{"formula": "trigonal Al3InAs3Sb", "sg": "P3m1", "case": "neutral arsenic-on-indium antisite defect, 32-atom cell, μi = μi(pure element)", "xc": "r2SCAN", "formation energy [eV]": 1.9}
{"formula": "orthorhombic Ir2La5Sb", "sg": "Fmmm", "case": "neutral lanthanum vacancy (3-fold site), 32-atom cell, μi = μi(pure element)", "xc": "PBEsol", "formation energy [eV]": 1.9}
{"formula": "trigonal Zn15Rh", "sg": "P312", "case": "neutral hydrogen interstitial, rhodium-rich, 48 atoms/cell", "xc": "HSE06", "remark": "doubtful: it includes the strain energy of another functional's geometry", "formation energy [eV]": 0.8}
{"formula": "CoGeTe", "sg": "Pbca", "case": "neutral Te vacancy, 24-atom cell, from the pure elements", "xc": "PBEsol", "formation energy [eV]": 3.1}
{"formula": "CaAu6Si2", "sg": "P4/mmm", "case": "neutral Si-on-Au antisite (8-fold site), 36-atom cell, from the pure elements", "xc": "r2SCAN", "formation energy [eV]": 0.9}
{"formula": "monoclinic Ga3CuTi3", "sg": "C2/m", "case": "neutral titanium vacancy (next to 3 Cu, 6 Ga and 4 Ti), 42-atom cell, μi = μi(pure element)", "xc": "HSE06", "remark": "doubtful: it includes the strain energy of another functional's geometry", "formation energy [eV]": 2.3}
{"formula": "rhombohedral Y8As3PS3", "sg": "R-3m", "case": "neutral native phosphorus interstitial, 30-atom cell, μi = μi(pure element)", "xc": "r2SCAN", "formation energy [eV]": -4.1}
{"formula": "monoclinic Au4Ca3Ge2", "sg": "C2/m", "case": "neutral gold vacancy (9-fold site), 36-atom cell, μi = μi(pure element)", "xc": "r2SCAN", "formation energy [eV]": 1.5}
{"formula": "monoclinic Al5In3PAs7", "sg": "Pm", "case": "neutral aluminum-on-arsenic antisite defect (site 7 of 7), 32-atom cell, μi = μi(pure element)", "xc": "r2SCAN+D4", "remark": "doubtful", "formation energy [eV]": 3.6}
{"formula": "tetragonal RhYBC", "sg": "P4/nmm", "case": "neutral carbon-on-boron antisite defect, 32-atom cell, μi = μi(pure element)", "xc": "r2SCAN", "formation energy [eV]": 0.8}
{"formula": "tetragonal Ga3Pt4HfCa2", "sg": "P-4m2", "case": "neutral hafnium-on-platinum antisite defect (site 1 of 3), 30-atom cell, μi = μi(pure element)", "xc": "r2SCAN", "formation energy [eV]": 1.8}
{"formula": "Ca6S5", "sg": "C2/m", "case": "neutral S vacancy (site 3 of 3), 33-atom cell, S-rich", "xc": "r2SCAN+D4", "formation energy [eV]": 5.4}
{"formula": "tetragonal AuSc5Mg4", "sg": "P4/mmm", "case": "neutral gold vacancy, 40-atom cell, μi = μi(pure element)", "xc": "r2SCAN+SOC", "formation energy [eV]": 2.7}
{"formula": "hexagonal RuLa", "sg": "P6_3/mmc", "case": "neutral xenon interstitial, 32-atom cell, μi = μi(pure element)", "xc": "r2SCAN+rVV10", "remark": "doubtful", "formation energy [eV]": 5.9}
{"formula": "orthorhombic Nb2HfB4", "sg": "Immm", "case": "neutral oxygen interstitial, 35-atom cell, μi = μi(pure element)", "xc": "r2SCAN+D3(BJ)-ATM", "formation energy [eV]": 0.0}
{"formula": "monoclinic Ge2Si3C3", "sg": "Pm", "case": "neutral silicon-on-germanium antisite defect (site 2 of 2), 32-atom cell, μi = μi(pure element)", "xc": "rev-vdW-DF2", "remark": "doubtful: it includes the strain energy of another functional's geometry", "formation energy [eV]": -0.3}
{"formula": "tetragonal Al2RhIrFe2Ti2", "sg": "P-4m2", "case": "neutral iridium vacancy, 32-atom cell, μi = μi(pure element)", "xc": "SevenNet-l3i5 (machine-learned potential)", "formation energy [eV]": 2.4}
{"formula": "tetragonal NiRbC2N2Cl", "sg": "I4/mmm", "case": "neutral carbon-on-chlorine antisite defect, 28-atom cell, μi = μi(pure element)", "xc": "PBEsol", "formation energy [eV]": 7.2}
{"formula": "Si3C2Ge", "sg": "C222", "case": "neutral Ge-on-Si antisite (next to 3 C and 1 Ge), 24-atom cell, from the pure elements", "xc": "r2SCAN", "remark": "doubtful: it includes the strain energy of another functional's geometry", "formation energy [eV]": 0.8}
{"formula": "trigonal ZnHg3Cd2S6", "sg": "P3m1", "case": "neutral sulfur vacancy (site 5 of 6), 48-atom cell, μi = μi(pure element)", "xc": "r2SCAN+D4", "formation energy [eV]": 2.2}
{"formula": "cubic Fe7Ti", "sg": "Im-3m", "case": "neutral iron vacancy (next to 8 Fe), titanium-rich, 32 atoms/cell", "xc": "r2SCAN", "remark": "doubtful", "formation energy [eV]": 2.2}
{"formula": "Hf3Mn8Al", "sg": "P3m1", "case": "neutral Hf vacancy (next to 4 Hf and 12 Mn), 36-atom cell, from the pure elements", "xc": "SevenNet-0 (machine-learned potential)", "formation energy [eV]": 3.3}
{"formula": "Co2Pt3Ni", "sg": "P-3", "case": "neutral Pt vacancy, 36-atom cell, from the pure elements", "xc": "HSE06", "remark": "doubtful: it includes the strain energy of another functional's geometry", "formation energy [eV]": 0.7}
{"formula": "triclinic Ga4In3Sb7", "sg": "P1", "case": "neutral antimony vacancy (site 3 of 7), 28-atom cell, μi = μi(pure element)", "xc": "PBEsol", "formation energy [eV]": 2.1}
{"formula": "Cs2PdTeO6", "sg": "P-3m1", "case": "neutral Cs vacancy, 30-atom cell, from the pure elements", "xc": "HSE06", "remark": "doubtful: it includes the strain energy of another functional's geometry", "formation energy [eV]": 6.1}
{"formula": "orthorhombic ZrHfLa2O7", "sg": "Imma", "case": "neutral hafnium vacancy, 44-atom cell, μi = μi(pure element)", "xc": "MACE-MPA-0+D3(BJ) (machine-learned potential)", "formation energy [eV]": 16.2}
{"formula": "tetragonal Al2Ni2Y", "sg": "I4/mmm", "case": "neutral aluminum-on-nickel antisite defect (4-fold site), 30-atom cell, μi = μi(pure element)", "xc": "PBEsol", "formation energy [eV]": 0.4}
{"formula": "tetragonal Pd3Fe", "sg": "I4/mmm", "case": "neutral palladium-on-iron antisite defect, iron-rich, 32 atoms/cell", "xc": "r2SCAN", "remark": "doubtful: it includes the strain energy of another functional's geometry", "formation energy [eV]": 0.7}
{"formula": "YAlSi2", "sg": "P-3m1", "case": "neutral Si vacancy (3-fold site), 32-atom cell, from the pure elements", "xc": "PBEsol", "remark": "doubtful", "formation energy [eV]": 0.1}
{"formula": "Pb4SnSe2Te3", "sg": "Imm2", "case": "neutral Te vacancy (site 3 of 3), 30-atom cell, from the pure elements", "xc": "PET-OMat-S (machine-learned potential)", "formation energy [eV]": 1.9}
{"formula": "tetragonal AlScY2N4", "sg": "I-4", "case": "neutral aluminum vacancy, 40-atom cell, μi = μi(pure element)", "xc": "HSE06", "remark": "doubtful: it includes the strain energy of another functional's geometry", "formation energy [eV]": 9.4}
{"formula": "TaCrP", "sg": "P31m", "case": "neutral O interstitial, 27-atom cell, from the pure elements", "xc": "r2SCAN+rVV10", "remark": "doubtful: it includes the strain energy of another functional's geometry", "formation energy [eV]": -0.9}